Simulation summary

| crystal | symmetry | case | method | remark | result |
|---|---|---|---|---|---|
| NaSrP | P-62m | (10-10) face, 6.7 Å thick | PBE | - | electron affinity 2.46 eV |
| HfTi2Nb3C6 | C2/m | - | PBEsol | - | density of states within about 0.4 eV of the Fermi level 0.305 states/eV per atom |
| NaBiTi2O6 | R3 | neutral Ti vacancy (6-fold site), 30-atom cell, from the pure elements | PBE | - | formation energy 12.60 eV |
| HfTiZr2O8 | C222 | neutral Ti interstitial (Ti_{i}), relative to the pure elements, supercell of 36 atoms | LDA | doubtful: it includes the strain energy of another functional's geometry | formation energy 0.44 eV |